DFT results

crystal	symmetry	system	method	remark	E_bind (> 0 attractive, < 0 repulsive) [eV]
Cu	Fm-3m	P-S pair (P on Cu's site and S on Cu's site), 108-site supercell, 3.14 Å apart, on lattice sites 2.53 Å apart, sharing no host neighbours	RPBE on rescaled r2SCAN geometries	the same calculation in r2SCAN missed its lab check on indium's pairs in Cu and Ag	0.161